Crystal & System & Method & Remark & Result \\
\hline
Al(CH3)2Cl* → Al(CH3)Cl* + CH3* on F-precovered, Al-terminated Al3Ta(110) (15.1 F/nm²) & 1.4 nm² cell & harmonic transition-state theory on optB88-vdW//rev-vdW-DF2 & the same calculation in rev-vdW-DF2 missed its lab check on clean surfaces' barriers; the layer has a lower arrangement that the search missed; the saddle has no imaginary mode on a rigid slab; the surface itself rearranges; counts from the reactant's rearranged layer; the search may have missed a lower arrangement of the layer; may include a further rebuilding of the surface; any barrier to entering the layer is left out; may be too fast, as any rise to the separated fragments isn't counted & log10 of the reaction probability per collision from the gas (300 °C, if the layer doesn't block it) -7.3 \\
reaction Ti(N(CH3)2)3(Cp)* → Ti(CH3NCH2)(N(CH3)2)2(Cp)* + H* on Si-terminated C54-TiSi2(111) precovered with 13.2 H per nm² & 1.82 nm² cell & harmonic transition-state theory on RPBE//rev-vdW-DF2 & the layer has a lower arrangement that the search missed; the surface itself rearranges; counts from the reactant's rearranged layer; the top may be too high, as its layer is in a higher form than the reactant's; the search may have missed a lower arrangement of the layer; may include a further rebuilding of the surface; no saddle, and the path may rise further; may be too fast, as any rise to the separated fragments isn't counted & log10 of the reaction probability per collision from the gas (300 °C, if the layer doesn't block it) -23.0 \\
the reaction MoO2Cl2* → MoO2Cl* + Cl* on Mo(321) precovered with 5.4 Si per nm² & 1.11 nm² cell & harmonic transition-state theory on optB88-vdW//rev-vdW-DF2 & the same calculation in rev-vdW-DF2 missed its lab check on clean surfaces' barriers; the barrier may be too high, as the path starts above the reactants' lowest state; may be too fast, as any rise to the separated fragments isn't counted & log10 of the reaction probability per collision from the gas (300 °C) 0.0 \\
reaction Ir(MeCp)(chd)* → Ir(MeCp)* + chd* on Ir(211) precovered with 7.7 O per nm² & 1.82 nm² cell, chd: 1,3-cyclohexadiene & harmonic transition-state theory on optB88-vdW//rev-vdW-DF2 & the same calculation in rev-vdW-DF2 missed its lab check on clean surfaces' barriers; the barrier may be far too high, as the path may not begin at the reactant's lowest pose; any barrier to entering the layer is left out; DFT didn't follow the whole path; may be too fast, as any rise to the separated fragments isn't counted & log10 of the reaction probability per collision from the gas (300 °C, if the layer doesn't block it) 0.0 \\
reaction Ni(CH2CHCH2)(Cp)* → Ni(Cp)* + CH2CHCH2* on Ni-terminated δ-Ni2Si(100) (axes b < a < c) precovered with 3.8 Cl per nm² & 1.05 nm² cell & harmonic transition-state theory on rev-vdW-DF2 & this method missed its lab check on clean surfaces' barriers; the barrier may be too high, as the path starts above the reactants' lowest state; the layer rearranges into a higher form than its reference, and a lower one may exist; may be too fast, as any rise to the separated fragments isn't counted & log10 of the reaction probability per collision from the gas (300 °C, if the layer doesn't block it) 0.0 \\
the reaction Si3H8* → SiH3SiHSiH3* + H* on Ru/Si-terminated CsCl-type RuSi(110) precovered with 6.2 CO per nm² & 0.97 nm² cell & harmonic transition-state theory on optB88-vdW//rev-vdW-DF2 & the same calculation in rev-vdW-DF2 missed its lab check on clean surfaces' barriers; the barrier may be too high, as the path starts above the reactants' lowest state & log10 of the reaction probability per collision from the gas (300 °C, if the layer doesn't block it) -2.8 \\
formation of CH2* and O* from HCHO* on the Rh(111) slab with Cp preadsorbed at a surface density of 1.9 nm⁻² & 1.57 nm² cell & harmonic transition-state theory on optB88-vdW//rev-vdW-DF2 & the same calculation in rev-vdW-DF2 missed its lab check on clean surfaces' barriers; any barrier to entering the layer is left out & log10 of the reaction probability per collision from the gas (300 °C, if the layer doesn't block it) -3.6 \\
reaction Co(acac)3* → Co(CH3C(O)CHC(CH2)O)(acac)2* + H* on Co/Si-terminated CoSi(100) precovered with 3.8 I per nm² & 1.56 nm² cell, acac: acetylacetonate & harmonic transition-state theory on r2SCAN+rVV10//rev-vdW-DF2 & the same calculation in rev-vdW-DF2 missed its lab check on clean surfaces' barriers; the search may have missed a lower arrangement of the layer; any barrier to entering the layer is left out; the slab's lower magnetic state isn't used; may be too fast, as any rise to the separated fragments isn't counted & log10 of the reaction probability per collision from the gas (300 °C, if the layer doesn't block it) -4.3 \\
AlCl3(ads) → AlCl2(ads) + Cl(ads) on Al-terminated RuAl(100), acac-precovered at 2.5 nm⁻² & 1.61 nm² cell, acac: acetylacetonate & harmonic transition-state theory on RPBE//rev-vdW-DF2 & the saddle has no imaginary mode on a rigid slab; any barrier to entering the layer is left out; may be too fast, as any rise to the separated fragments isn't counted & log10 of the reaction probability per collision from the gas (300 °C, if the layer doesn't block it) -2.6 \\
the reaction SiH2Cl2* → SiHCl2* + H* on Si-terminated Mo3Si(110) precovered with 5.9 I per nm² & 1.35 nm² cell & harmonic transition-state theory on rev-vdW-DF2 & this method missed its lab check on clean surfaces' barriers; any barrier to entering the layer is left out & log10 of the reaction probability per collision from the gas (300 °C, if the layer doesn't block it) -10.6 \\
surface reaction Al(CH3CH(CH2)CH3)2(Me-amd)(ads) → Al(CH3CH(CH2)CH3)(Me-amd)(ads) + CH3CH(CH2)CH3(ads) on Al/Sc-terminated Al3Sc(111) & Me-amd: N,N'-dimethylacetamidinate & harmonic transition-state theory on r2SCAN+rVV10//rev-vdW-DF2 & the same calculation in rev-vdW-DF2 missed its lab check on barriers & log10 of the reaction probability per collision from the gas (300 °C) -1.1 \\
the reaction Ni(EtCp)2* → Ni(EtCp)* + (EtCp)* on Ni/Si-terminated NiSi(111) precovered with 1.3 (EtCp) per nm² & 1.54 nm² cell & harmonic transition-state theory on optB88-vdW//rev-vdW-DF2 & the same calculation in rev-vdW-DF2 missed its lab check on clean surfaces' barriers; any barrier to entering the layer is left out; DFT didn't follow the whole path & log10 of the reaction probability per collision from the gas (300 °C, if the layer doesn't block it) -0.2 \\
decomposition of Al(CH3)3* to Al(CH3)2* + CH3* on Cl-covered Al/Co-terminated CoAl(110) at 6.6 Cl/nm² & 0.91 nm² cell & harmonic transition-state theory on optB88-vdW//rev-vdW-DF2 & the same calculation in rev-vdW-DF2 missed its lab check on clean surfaces' barriers; the saddle has no imaginary mode on a rigid slab; the layer rearranges into a higher form than its reference, and a lower one may exist; any barrier to entering the layer is left out; DFT didn't follow the whole path & log10 of the reaction probability per collision from the gas (300 °C, if the layer doesn't block it) -5.2 \\
SiH3Cl(ads) → SiH3(ads) + Cl(ads) on Si-terminated CoSi2(111), acac-precovered at 3.4 nm⁻² & 1.49 nm² cell, acac: acetylacetonate & harmonic transition-state theory on RPBE//rev-vdW-DF2 & the layer has a lower arrangement that the search missed; the surface itself rearranges; the layer rearranges into a higher form than its reference, and a lower one may exist; only an estimate, as no saddle converged & log10 of the reaction probability per collision from the gas (300 °C, if the layer doesn't block it) -19.1 \\
reaction (CH3)2NNH2* → N(CH3)2* + NH2* on Ru(0001) precovered with 1.3 PhEt per nm² & 1.59 nm² cell, PhEt: ethylbenzene & harmonic transition-state theory on optB88-vdW//rev-vdW-DF2 & the same calculation in rev-vdW-DF2 missed its lab check on clean surfaces' barriers; any barrier to entering the layer is left out; may be too fast, as any rise to the separated fragments isn't counted & log10 of the reaction probability per collision from the gas (300 °C, if the layer doesn't block it) 0.0 \\
decomposition of SiH2Cl2* to SiHCl2* + H* over silicon-terminated tetragonal WSi2(112) with preadsorbed fluorine (14.5 atoms/nm²) & 1.24 nm² cell & harmonic transition-state theory on r2SCAN+rVV10//rev-vdW-DF2 & the same calculation in rev-vdW-DF2 missed its lab check on clean surfaces' barriers; the layer has a lower arrangement that the search missed; the surface itself rearranges; counts from the reactant's rearranged layer; may include a further rebuilding of the surface & log10 of the reaction probability per collision from the gas (300 °C, if the layer doesn't block it) -9.4 \\
reaction Cu(Me-amd)* → Cu(CH3NC(CH3)NCH2)* + H* on Al-terminated θ-CuAl2(001) precovered with 16.4 H per nm² & 1.46 nm² cell, Me-amd: N,N'-dimethylacetamidinate & harmonic transition-state theory on rev-vdW-DF2 & this method missed its lab check on clean surfaces' barriers; the barrier may be too high, as the path starts above the reactants' lowest state; the surface itself rearranges; the layer rearranges into a higher form than its reference, and a lower one may exist; the search may have missed a lower arrangement of the layer; may include a further rebuilding of the surface; may be too fast, as any rise to the separated fragments isn't counted & log10 of the reaction probability per collision from the gas (300 °C, if the layer doesn't block it) 0.0 \\
cleavage of SiCl4* into SiCl3* + Cl* on a NiSi2(111) slab terminated by Si and pre-covered by 5.2 CH2CHCH2 per nm² & 1.15 nm² cell & harmonic transition-state theory on rev-vdW-DF2 & this method missed its lab check on clean surfaces' barriers; the layer has a lower arrangement that the search missed; the surface itself rearranges; the search may have missed a lower arrangement of the layer; the barrier may be too low, as DFT didn't follow the whole path; may be too fast, as any rise to the separated fragments isn't counted & log10 of the reaction probability per collision from the gas (300 °C, if the layer doesn't block it) -18.1 \\
reaction RhCl(CO)2* → RhCl(CO)* + CO* on Si-terminated MnP-type RhSi(011) (axes b < a < c) precovered with 12.6 H per nm² & 1.58 nm² cell & harmonic transition-state theory on r2SCAN+rVV10//rev-vdW-DF2 & the same calculation in rev-vdW-DF2 missed its lab check on clean surfaces' barriers; the barrier may be too high, as the path starts above the reactants' lowest state; the saddle has no imaginary mode on a rigid slab; the layer rearranges into a higher form than its reference, and a lower one may exist; may be too fast, as any rise to the separated fragments isn't counted & log10 of the reaction probability per collision from the gas (300 °C, if the layer doesn't block it) 0.0 \\
cleavage of SiH3CH3* into SiH2CH3* + H* on a NbSi2(10-12) slab terminated by Si and pre-covered by 7.8 CH3 per nm² & 1.53 nm² cell & harmonic transition-state theory on RPBE//rev-vdW-DF2 & the barrier may be far too high, as the path may not begin at the reactant's lowest pose; the surface itself rearranges; the layer rearranges into a higher form than its reference, and a lower one may exist; may include a further rebuilding of the surface; any barrier to entering the layer is left out & log10 of the reaction probability per collision from the gas (300 °C, if the layer doesn't block it) -15.5 \\
reaction TiCpCl3* → Ti(cyclo[CCHCHCHCH])Cl3* + H* on Al-terminated γ-TiAl(110) precovered with 17.5 Al per nm² & 1.37 nm² cell & harmonic transition-state theory on optB88-vdW//rev-vdW-DF2 & the same calculation in rev-vdW-DF2 missed its lab check on clean surfaces' barriers; the barrier may be too low, as DFT didn't follow the whole path; the saddle is mainly another motion than the bond's breaking; may be too fast, as any rise to the separated fragments isn't counted & log10 of the reaction probability per collision from the gas (300 °C) -3.9 \\
decomposition of Si3H8* to SiH3SiHSiH3* + H* over silicon-terminated tetragonal MoSi2(112) with preadsorbed chlorine (8.1 atoms/nm²) & 1.24 nm² cell & harmonic transition-state theory on r2SCAN+rVV10//rev-vdW-DF2 & the same calculation in rev-vdW-DF2 missed its lab check on clean surfaces' barriers; the layer has a lower arrangement that the search missed; the surface itself rearranges; the layer rearranges into a higher form than its reference, and a lower one may exist; may include a further rebuilding of the surface & log10 of the reaction probability per collision from the gas (300 °C, if the layer doesn't block it) -18.6 \\
AlI* dissociation to Al* + I* on P-precovered (7.9 nm⁻²) Al/Rh-terminated RhAl(110) & 1.01 nm² cell & harmonic transition-state theory on r2SCAN+rVV10//rev-vdW-DF2 & the same calculation in rev-vdW-DF2 missed its lab check on clean surfaces' barriers; the layer has a lower arrangement that the search missed; the surface itself rearranges; counts from the reactant's rearranged layer; the search may have missed a lower arrangement of the layer & log10 of the reaction probability per collision from the gas (300 °C) 0.0 \\
the reaction Ni(PF3)4* → Ni(PF3)3* + PF3* on Al/Ni-terminated NiAl(110) precovered with 4.9 Al(CH3) per nm² & 1.64 nm² cell & harmonic transition-state theory on r2SCAN+rVV10//rev-vdW-DF2 & the same calculation in rev-vdW-DF2 missed its lab check on clean surfaces' barriers; any barrier to entering the layer is left out; only an estimate, as no saddle converged & log10 of the reaction probability per collision from the gas (300 °C, if the layer doesn't block it) -4.6 \\